DFT results

Crystal & Symmetry & Method & Result \\
\hline
RbLiAlF5 & C2/c & a learned potential, on a structure that the potential relaxed and DFT didn't & volume after relaxation with a machine-learning interatomic potential instead of DFT 12.92 Å³ per atom; energy of formation ΔE_f from a machine-learned interatomic potential at the geometry optimized with that potential rather than DFT -3.564 eV atom⁻¹; machine-learned force field energy above the hull of competing phases (MLFF-optimised geometry, not optimised by DFT) 21 meV/atom \\
Y₂Sc₄SiS₅(10-1) & C2/m, #12 & r2SCAN & WF 2.78 eV \\